{"formula": "Mg3RhPd2", "sg": "P4/mmm, tetragonal", "xc": "DFT-r2SCAN", "imaginary part of the interband dielectric function at 3 eV": 8.2, "imaginary part of the interband dielectric function at 5 eV": 4.5}
{"formula": "NiPtBi", "sg": "P-3m1, trigonal", "xc": "r²SCAN+rVV10", "imaginary part of the interband dielectric function at 3 eV": 13, "imaginary part of the interband dielectric function at 5 eV": 6.6}
{"formula": "ZrAu4Zn3", "sg": "R-3m", "xc": "DFT-r2SCAN", "imaginary part of the interband dielectric function at 0.5 eV": 125, "imaginary part of the interband dielectric function at 0.75 eV": 62, "imaginary part of the interband dielectric function at 1 eV": 35, "imaginary part of the interband dielectric function at 1.25 eV": 27, "imaginary part of the interband dielectric function at 1.5 eV": 18, "imaginary part of the interband dielectric function at 2 eV": 13}
{"formula": "cubic Laves phase PrMg2", "xc": "DFT-r2SCAN", "imaginary part of the interband dielectric function at 0.5 eV": 94, "imaginary part of the interband dielectric function at 0.75 eV": 56, "imaginary part of the interband dielectric function at 1 eV": 44, "imaginary part of the interband dielectric function at 1.25 eV": 31, "imaginary part of the interband dielectric function at 1.5 eV": 19, "imaginary part of the interband dielectric function at 2 eV": 12}
{"formula": "SrRh6Sn3Sb", "sg": "P-6m2, hexagonal", "xc": "DFT-r2SCAN", "imaginary part of the interband dielectric function at 0.5 eV": 49, "imaginary part of the interband dielectric function at 0.75 eV": 40, "imaginary part of the interband dielectric function at 1 eV": 28, "imaginary part of the interband dielectric function at 1.25 eV": 30, "imaginary part of the interband dielectric function at 1.5 eV": 26, "imaginary part of the interband dielectric function at 2 eV": 18}
{"formula": "Ti4AsN2", "sg": "Cmcm", "xc": "DFT-r2SCAN", "imaginary part of the interband dielectric function at 0.5 eV": 66, "imaginary part of the interband dielectric function at 0.75 eV": 54, "imaginary part of the interband dielectric function at 1 eV": 49, "imaginary part of the interband dielectric function at 1.25 eV": 35, "imaginary part of the interband dielectric function at 1.5 eV": 28, "imaginary part of the interband dielectric function at 2 eV": 21}
{"formula": "Nb4Mo3Rh", "sg": "Pmmm", "xc": "DFT-r2SCAN", "imaginary part of the interband dielectric function at 0.5 eV": 100, "imaginary part of the interband dielectric function at 0.75 eV": 62, "imaginary part of the interband dielectric function at 1 eV": 53, "imaginary part of the interband dielectric function at 1.25 eV": 54, "imaginary part of the interband dielectric function at 1.5 eV": 59, "imaginary part of the interband dielectric function at 2 eV": 32}
{"formula": "YMgNi", "sg": "P-62m, hexagonal", "xc": "DFT-r2SCAN", "imaginary part of the interband dielectric function at 3 eV": 9.8, "imaginary part of the interband dielectric function at 5 eV": 3.2}
{"formula": "Sc2AsTe", "sg": "P63/mmc, hexagonal", "xc": "DFT-r2SCAN", "imaginary part of the interband dielectric function at 0.5 eV": 0.13, "imaginary part of the interband dielectric function at 0.75 eV": 3.4, "imaginary part of the interband dielectric function at 1 eV": 7.0, "imaginary part of the interband dielectric function at 1.25 eV": 9.2, "imaginary part of the interband dielectric function at 1.5 eV": 15, "imaginary part of the interband dielectric function at 2 eV": 9.8}
{"formula": "Ta2W", "sg": "P-3m1", "xc": "DFT-r2SCAN", "imaginary part of the interband dielectric function at 0.5 eV": 53, "imaginary part of the interband dielectric function at 0.75 eV": 50, "imaginary part of the interband dielectric function at 1 eV": 28, "imaginary part of the interband dielectric function at 1.25 eV": 16, "imaginary part of the interband dielectric function at 1.5 eV": 14, "imaginary part of the interband dielectric function at 2 eV": 18}
{"formula": "Ca2Pd2Ge3", "sg": "Cmcm", "xc": "DFT-r2SCAN", "imaginary part of the interband dielectric function at 3 eV": 13, "imaginary part of the interband dielectric function at 5 eV": 6.9}
{"formula": "In4GaSn4", "sg": "P2/m", "xc": "DFT-r2SCAN", "imaginary part of the interband dielectric function at 0.5 eV": 167, "imaginary part of the interband dielectric function at 0.75 eV": 83, "imaginary part of the interband dielectric function at 1 eV": 52, "imaginary part of the interband dielectric function at 1.25 eV": 44, "imaginary part of the interband dielectric function at 1.5 eV": 37, "imaginary part of the interband dielectric function at 2 eV": 25}
{"formula": "Ti4ZnAlC2", "sg": "P-6m2, hexagonal", "xc": "DFT-r2SCAN", "imaginary part of the interband dielectric function at 3 eV": 14, "imaginary part of the interband dielectric function at 5 eV": 10}
{"formula": "Hf2ZrZn6", "sg": "P6/mmm", "xc": "DFT-r2SCAN", "imaginary part of the interband dielectric function at 0.5 eV": 17, "imaginary part of the interband dielectric function at 0.75 eV": 14, "imaginary part of the interband dielectric function at 1 eV": 22, "imaginary part of the interband dielectric function at 1.25 eV": 21, "imaginary part of the interband dielectric function at 1.5 eV": 21, "imaginary part of the interband dielectric function at 2 eV": 14}
{"formula": "La2PdAg3Sn4", "sg": "P-4m2, tetragonal", "xc": "DFT-r2SCAN", "imaginary part of the interband dielectric function at 3 eV": 11, "imaginary part of the interband dielectric function at 5 eV": 6.6}
{"formula": "Sc7Al", "sg": "Fm-3m, cubic", "xc": "DFT-r2SCAN", "imaginary part of the interband dielectric function at 3 eV": 9.7, "imaginary part of the interband dielectric function at 5 eV": 4.9}